## CdSiN2 (I-42d), -2.4% biaxial strain in the (001) plane
HSE06 results
electron band mass: 0.34 m₀